compound; space group; theory; remark; result; experiment
rhombohedral BiRuO3; R3m; PBE; -; "ρ_calc 8.902 g/cm^3; mean distance to the closest neighbouring atom 2.066 Å; cell length a 5.787 Å; lattice constant c 6.909 Å; average distance from the Ru site to its 6 nearest neighbors 2.049 Å"; -
orthorhombic titanium orthosilicate (TiSiO4); Cmmm; PBEsol; doubtful; ε(0) 103.2; Ti0.5Si0.5O2 (alloy): static permittivity 23 (sol-gel film calcined at 600 C, 0.5 kHz to 13 MHz, approximate)